When TaMn3Ni12 (P4/mmm) is calculated with DFT-r2SCAN, the Ta 5d projected DOS at the Fermi level (states/eV per Ta atom) is 0.44, the Mn 3d projected DOS at the Fermi level (states/eV per Mn atom) is 0.23 and the Ni 3d projected DOS at the Fermi level (states/eV per Ni atom) is 0.52. When Ag2ZrF7 (C2/c) is calculated with DFT-r2SCAN, the nearest-neighbour Zr–F distance is 2.05 Å and the nearest-neighbour Ag–F distance is 2.16 Å. We ran r2SCAN+U on BaCuO2 (P3121) and found that its magnetization M is 0.2 Bohr magnetons per atom. When TlCuMnTe2Se (P2_1/m) is calculated with r2SCAN+rVV10, the Mn-site V_zz is 0.54 ×10²¹ V/m², the η of the EFG at Mn is 0.18, the Mn quadrupolar coupling magnitude is 4.32 MHz, the highest-frequency Mn NQR line is 1.29 MHz, the Se-site V_zz is -3.04 ×10²¹ V/m² and the η of the EFG at Se is 0.62. We ran DFT-r2SCAN on BaPdCuIn (R3m) and found that its Ba-site V_zz is -12.1 ×10²¹ V/m², its η of the EFG at Ba is 0.00, its Ba quadrupolar coupling magnitude is 69.3 MHz, its highest-frequency Ba NQR line is 34.6 MHz, its Pd-site V_zz is 11.1 ×10²¹ V/m² and its η of the EFG at Pd is 0.00. We ran DFT-r2SCAN on MnRuRhZn (F-43m) and found that its per-atom electron population of the occupied Zn(3d) states is 9.9 and its band center ε_3d − E_F of occupied Zn states is -6.87 eV. We ran DFT-HSE06 on Mn2O3F (C2) and found that its theoretical smallest direct gap is 0.52 eV. When TiRu3Al2 (P4/mmm) is calculated with DFT-r2SCAN, the mean interband ε″ (800–2500 nm) is 12. We ran DFT-r2SCAN on RhPt7Cu4 (P-3m1) and found that its density of states at the Fermi energy including spin-orbit interaction is 0.87 per eV per atom and its SOC-corrected cohesive energy is 4.85 eV per atom. We ran DFT-r2SCAN on V13Mo3 (Amm2) and found that its V 3d projected DOS at the Fermi level (states/eV per V atom) is 1.31 and its Mo 4d projected DOS at the Fermi level (states/eV per Mo atom) is 0.54. We ran r2SCAN+U on NbWO4 (Cmmm) and found that its nearest-neighbour Nb–O distance is 1.96 Å and its nearest-neighbour W–O distance is 2.11 Å. We ran r2SCAN+rVV10 on C13H11CuN3O6 (P-1) and found that its average Bader volume per Cu atom is 10.7 Å³, its average Bader volume per C atom is 9.0 Å³, its average Bader volume per O atom is 16.1 Å³, its average Bader volume per N atom is 12.8 Å³ and its average Bader volume per H atom is 4.8 Å³. We ran r2SCAN+U shifted to the HSE06 gap on CrHfTaO6 (P4_2nm) and found that its n(0) is 2.13, its high-frequency dielectric constant ε_∞ is 4.53, its optical constant n at 589 nm is 2.18, its optical birefringence (λ → ∞) is 0.113, its Δn(589 nm) is 0.119 and its V-number is 32. We ran r2SCAN+U on CuPdRh2O6 (Cmmm) and found that its formation energy from the elements is -0.9 eV per atom. We ran r2SCAN+rVV10 on AgNb2F12 (P-1) and found that its Ag-site V_zz is -22.5 ×10²¹ V/m², its η of the EFG at Ag is 0.10, its Nb-site V_zz is -5.99 ×10²¹ V/m², its η of the EFG at Nb is 0.33, its Nb quadrupolar coupling magnitude is 46.4 MHz and its highest-frequency Nb NQR line is 7.66 MHz. When YCoSn2 (Cmcm) is calculated with DFT-r2SCAN, the per-atom electron population of the occupied Sn(5p) states is 2.8 and the band center ε_5p − E_F of occupied Sn states is -3.48 eV. We ran r2SCAN+U+rVV10 shifted to the HSE06 gap on K2AgMnBr5 (Cmc2_1) and found that its n(0) is 1.84, its high-frequency dielectric constant ε_∞ is 3.37, its optical constant n at 589 nm is 1.88, its optical birefringence (λ → ∞) is 0.011, its Δn(589 nm) is 0.013 and its V-number is 29. When C16H20Cl2NiO10 (P-1) is calculated with r2SCAN+rVV10, the Cl quadrupolar coupling magnitude is 70.0 MHz and the highest-frequency Cl NQR line is 35.0 MHz. We ran r2SCAN+rVV10 on Rb2CdCl2F2 (I4/mmm) and found that its per-atom electron population of the occupied F(2p) states is 5.8 and its occupied F 2p band center relative to the valence band maximum is -2.07 eV. We ran r2SCAN+rVV10 on C13H9BrN2O2 (P2_1) and found that its average Bader volume per C atom is 9.8 Å³, its average Bader volume per H atom is 5.4 Å³, its average Bader volume per O atom is 17.6 Å³, its average Bader volume per N atom is 13.8 Å³ and its average Bader volume per Br atom is 33.5 Å³. We ran DFT-r2SCAN on PdCuZn (P2_1/m) and found that its per-atom electron population of the occupied Pd(4d) states is 9.6, its band center ε_4d − E_F of occupied Pd states is -3.15 eV, its per-atom electron population of the occupied Cu(3d) states is 9.8, its band center ε_3d − E_F of occupied Cu states is -2.80 eV, its per-atom electron population of the occupied Zn(3d) states is 10 and its band center ε_3d − E_F of occupied Zn states is -7.49 eV. We ran DFT-r2SCAN on CdAl2SeS3 (P1) and found that its density-of-states mass of conduction electrons is 0.28 m0, its effective density of states in the conduction band at 300 K is 3.6e+18 cm⁻³, its energy distance from the lowest conduction band to the next is 0.63 eV, its effective mass of a hole (m*_h) is 2.3 m0, its hole DOS mass m_dh is 4.1 m0 and its valence-band effective DOS at 300 K is 2.1e+20 cm⁻³. We ran DFT-HSE06 on MgBr2·6H2O (C2/m) and found that its theoretical smallest direct gap is 5.64 eV and its theoretical E_g (with SOC) is 5.56 eV. When Hf2Co3Cu4 (Fmmm) is calculated with DFT-r2SCAN, the per-atom electron population of the occupied Hf(5d) states is 3.3, the band center ε_5d − E_F of occupied Hf states is -2.82 eV, the per-atom electron population of the occupied Co(3d) states is 7.8, the band center ε_3d − E_F of occupied Co states is -2.66 eV, the per-atom electron population of the occupied Cu(3d) states is 9.7 and the band center ε_3d − E_F of occupied Cu states is -3.45 eV. We ran DFT-r2SCAN on Hf3SiC2 (P6_3/mmc) and found that its Si-site V_zz is -7.94 ×10²¹ V/m², its η of the EFG at Si is 0.00, its C-site V_zz is 0.31 ×10²¹ V/m² and its η of the EFG at C is 0.00. We ran DFT-r2SCAN on InNb3(PO4)6 (R3) and found that its avg. Bader charge (In) is 2.20 e, its avg. Bader charge (Nb) is 3.03 e, its avg. Bader charge (P) is 3.92 e and its avg. Bader charge (O) is -1.45 e. We ran DFT-r2SCAN on Y4CoPt3 (Pmm2) and found that its magnitude of the Co spin magnetic moment with spin-orbit coupling is 1.68 μ_B and its net spin magnetisation including spin-orbit coupling is 1.16 μB per formula unit. We ran DFT-r2SCAN on NbNi4Pt (F-43m) and found that its magnitude of the Ni spin magnetic moment with spin-orbit coupling is 0.31 μ_B and its net spin magnetisation including spin-orbit coupling is 1.02 μB per formula unit. When Hf3TaC4 (Cmmm) is calculated with DFT-r2SCAN (remark: metallic, and in good metals electrons carry most of the heat), the electronic part of the thermal conductivity at 300 K derived from the electrical resistivity via the W–F law is 53 W/m·K, the Pugh's ductility index (B/G) is 1.25, the longitudinal sound velocity is 6.52 km/s, the S-wave velocity V_S is 4.05 km/s, the mean acoustic wave velocity is 4.47 km/s, the θ_D is 579 K and the theoretical minimum κ_L is 1.5 W/m·K. We ran r2SCAN+rVV10 on SiI3 (R-3) and found that its rigidity modulus is 5.8 GPa, its tensile modulus is 14.3 GPa, its Poisson's coefficient ν is 0.23, its ρ is 4.15 g cm⁻³, its bulk modulus B is 8.8 GPa and its A^U is 0.67. When TlMgMnCl6 (P-3) is calculated with r2SCAN+U+rVV10 shifted to the HSE06 gap, the theoretical blueshift of the absorption onset from the bandgap is 0.21 eV, the photon energy hν at the 10 per micron onset of direct absorption is 1.85 eV, the absorption coefficient at 589 nm from direct transitions is 19 per μm and the ideal solar conversion efficiency of a 0.5 micron thick PV cell without phonon-assisted absorption is 21.8 %. We ran r2SCAN+U on NiVO4 (Cm) and found that its K_0 is 118 GPa.